Calculated properties

r2SCAN predicts that InGa2AsSb2 (Imm2, #44) has a lowest optical phonon at the zone centre (negative if imaginary) of 47.37 cm⁻¹.